Computed values

We ran GGA-PBEsol on a Nb atom occupying a Ta lattice site in TaWAs2 (Pmm2) (x_Nb = 25%) and found that its near-Fermi-level density of states (DOS, window half-width ≈ 0.4 eV) is 0.408 states/eV per atom.